{"compound": "Sr₂CrPaS₆", "space_group": "P2₁/c", "method": "r2SCAN", "strontium phonon band centre [cm^-1]": 102, "chromium phonon band centre [cm^-1]": 214, "protactinium phonon band centre [cm^-1]": 122, "sulfur phonon band centre [cm^-1]": 220}
{"compound": "La5Pt2O12", "space_group": "C2/m", "method": "r2SCAN", "lanthanum phonon band centre [cm^-1]": 136, "platinum phonon band centre [cm^-1]": 198, "oxygen phonon band centre [cm^-1]": 391}
{"compound": "In2SbAs", "space_group": "P-4m2", "method": "r2SCAN+rVV10", "indium phonon band centre [cm^-1]": 116, "antimony phonon band centre [cm^-1]": 127, "arsenic phonon band centre [cm^-1]": 164}
{"compound": "YCuHfS₄", "space_group": "Imma", "method": "r2SCAN", "arithmetic mean of the phonon frequencies [cm^-1]": 196, "Debye temperature from the first moment of the phonon density of states [K]": 376, "widest phononic band gap [cm^-1]": 0, "vibrational zero-point energy [meV atom⁻¹]": 36.5, "constant-volume specific heat capacity at 298 K [J g⁻¹ K⁻¹]": 0.348}